Simulation summary

compound & space group & case & theory & remark & result & experimental value \\
\hline
Hf3IrN & Cmcm & neutral N vacancy & r2SCAN & - & change of the net moment by a vacancy 0.00 μB & - \\
CuZn2InSe4 & I-4, no. 82 & - & r2SCAN+rVV10 & - & shear modulus 26 GPa; Young's modulus 70 GPa & - \\
BaAg2SiS4 & I222 & - & r2SCAN & - & net moment 0.00 μB per atom & - \\
AgBi4Cu3W8O32 & P-1, no. 2 & (1 0 0) slab & r2SCAN & perhaps lowered by a distortion & surface energy 0.51 J/m² & - \\
CrSi2-type TaGe2 & - & - & r2SCAN & - & density 11.27 g/cm³; energy above competing phases 26 meV/atom; cohesive energy 5.41 eV/atom; states at Fermi level 0.39 per eV per atom & density 11.28 g/cm³ (CrSi2 type, pycnometric) \\
Sc8Te3 & C2/m & - & r2SCAN+rVV10 & - & density 4.71 g/cm³; energy above competing phases -4 meV/atom; cohesive energy 4.53 eV/atom; states at Fermi level 0.69 per eV per atom & - \\
BeSiP2 & I-42d, no. 122 & - & r2SCAN+rVV10 & - & net moment 0.00 μB per atom & - \\
Y2Ni4GaGe3 & P4mm & - & r2SCAN+rVV10 & - & bulk modulus 130 GPa & - \\